Computed values

r2SCAN+rVV10 run on Co_3 on α-cristobalite SiO2(101) with 4.9 Cl/nm², lowest-energy isomer identified, without surface reaction (remark: this method missed its lab check; may include a change of the surface itself; rests on an intact structure that is metastable against reacting with the surface) finished: average energy per atom needed to remove all atoms of the cluster from the surface to vacuum as free atoms = 1.79 eV